formula	symmetry	method	θ_D from the mean sound velocity [K]
Zr2MnZn	P4/mmm	hybrid DFT (HSE06)	394.6